Simulation summary

Compound	System	Theory	Remark	Average Al-Ni back-bond ICOHP before surface modification (bonds that stay intact, surface Al that receives 2 added N) [eV]
initially bare NiAl(110), after adsorbing 17.3 N per nm²	0.92 nm² cell	r2SCAN+rVV10	a rebuilt layer, which a real surface needn't reach; from a provisional projection; r2SCAN+rVV10's magnetism here may be an artefact	-1.31